DFT results

According to HSE06 on r²SCAN geometries, an O atom (bonded to 2 In and 2 Ga; to 1 In and 2 Ga without the defect; 3.78 Å from the defect) at an O vacancy (charge +2; the missing O was bonded to 1 In, 1 Ga and 1 Zn; nearest metals In at 2.2 Å, Ga at 2.4 Å, Zn at 2.7 Å, Zn at 2.8 Å and In at 3.2 Å) in a-InGaZnO<sub>4</sub> (remark: such values missed their lab check; a learned potential made the glass) has a ¹⁷O QCC (C_Q) of -2.66 MHz.